Q: What does DFT-PBEsol give for La2NSeF in C2/m?
A: The lowest optical phonon at the zone centre (negative if imaginary) is 64.23 cm⁻¹.

Q: What does DFT-PBEsol give for SrIrIn2Ga2 in Pmma?
A: The lowest optical phonon at the zone centre (negative if imaginary) is 65.65 cm⁻¹.

Task: estimate the DFT-PBEsol result for MgNi2In4 in R-3m.
Answer: lowest optical phonon at the zone centre (negative if imaginary) 63.34 cm⁻¹

Q: What does PET-OMat-S (machine-learned potential) give for Nb8Ru in I4/mmm?
A: The lowest optical phonon at the zone centre (negative if imaginary) is 107.5 cm⁻¹.